## third intermediate in the aqueous oxidation of the In-N bond of In(OH)2(H2O)-NH2 (a cluster model of InN) by Br2, 3 further explicit waters, etchant at 1 mol/L, multistep oxidation; at this point: with the bond whole and a new group other than water on the metal after the oxidant has split
ωB97M-V/SMD//B3LYP-D4 results
WBI of the newly formed In–Br bond: 0.67